DFT results

[DFT-r2SCAN] K2MoO3F2 (Pna21): electronic permittivity = 2.76, lowest optical vibration at Γ = 34 cm⁻¹, highest vibration at Γ, with the longitudinal shift = 939 cm⁻¹, mean frequency of the polar vibrations = 93 cm⁻¹
[DFT-r2SCAN] VReO₆ (I4): magnetic moment = 0.00 μB per atom
[DFT-HSE06] Pb2GeSe3 (P-3m1): calculated band gap = 0.48 eV
[r²SCAN, of the electrons alone, at long wavelengths] ThGeP₂N₆ (P1): refractive index = 2.410, birefringence = 0.055
[r²SCAN+D4] WMo₂Se₆ (P3m1): volume = 20.8 Å³ per atom
[DFT-r2SCAN] ThCuPO (P4/nmm): density = 9.04 g/cm³, energy above competing phases = -47 meV/atom, states at Fermi level = 0.03 per eV per atom
[DFT-r2SCAN] TaSbO4 (Cc): magnetic moment = 0.00 μB per atom
[r²SCAN+rVV10] epsilon-FeO(OH): density = 4.53 g/cm³, energy above competing phases = 5 meV/atom, cohesive energy = 4.72 eV/atom; vs experiment: FeO(OH) (goethite, Pnma): density = 4.4 g/cm³
[DFT-r2SCAN] ThZr₂GeO₈ (I4̄2m): volume = 12.2 Å³ per atom
[DFT-HSE06] Rb2TlInF6 (I4/m): calculated band gap = 5.34 eV
[DFT-r2SCAN] Ba₃Ca₂Ge₃ (I4̄2m): root-mean-square Fermi velocity = 3.73 10⁵ m/s
[anisotropic Eliashberg theory in PBEsol] CaLaSi₄ (P6/mmm): superconducting temperature by anisotropic Eliashberg theory = 3.5 K
[DFT-r2SCAN] NiSi₂P₃ (Imm2): density = 3.35 g/cm³, energy above competing phases = 5 meV/atom, cohesive energy = 4.34 eV/atom, states at Fermi level = 0.21 per eV per atom
[r²SCAN+rVV10] KMo₃S₆ (P6̄2m): spin polarisation of the current, negative for the minority spin = 0.0 %, root-mean-square Fermi velocity = 2.29 10⁵ m/s, lowest plasma frequency of any direction = 1.53 eV, resistivity times mean free path = 25.7 10⁻¹⁶ Ω m², resistivity times mean free path, along the best axis = 21.7 10⁻¹⁶ Ω m², resistivity times mean free path, along the worst axis = 40.6 10⁻¹⁶ Ω m²
[DFT-r2SCAN] Na₂CdSnTe₄ (I4̄2m): electronic permittivity = 8.56
[DFT-r2SCAN] NdZnAsO (P4/nmm): peak power factor with electrons at 600 K for 10 fs along the best axis = 21.9 μW/(cm K²), peak power factor with holes at 600 K for 10 fs along the best axis = 51.2 μW/(cm K²), conductivity mass with 10²⁰ electrons per cm³ at 600 K = 0.35 mₑ, conductivity mass with 10²⁰ holes per cm³ at 600 K = 0.62 mₑ, complexity factor with 10²⁰ electrons per cm³ at 600 K = 1.6, complexity factor with 10²⁰ holes per cm³ at 600 K = 3.4
[DD-r²SCANH with spin-orbit coupling] HgCdSiSe₄ (I4̄): excess of the least direct gap over the band gap by DD-r2SCANH = 0.03 eV
[DFT-r2SCAN] PdAgH2 (R-3m), no spin: formation energy = 0.02 eV per atom
[DFT-r2SCAN] RbTaB2O6 (Pmn21): electronic permittivity = 3.09, lowest optical vibration = -9 cm⁻¹, highest vibration at Γ, with the longitudinal shift = 1539 cm⁻¹, largest principal refractive index = 1.77, largest principal Born charge of Ta = 8.28 e
[DFT-r2SCAN] ScAcO₃ (R3̄c): volume = 13.9 Å³ per atom
[DFT-r2SCAN] cubic CaTiO3 (Pm-3m): electron effective mass = 0.66 electron masses
[DFT-HSE06] Na₄Ag₂Se₃ (Imm2): formation energy = -0.87 eV per atom
[DFT-r2SCAN] Sc₂NiZn (Fm3̄m): magnetic moment = 0.00 μB per atom
[r²SCAN+rVV10] Ti₅CuSb₂ (I4/mcm): magnetic moment = 0.00 μB per atom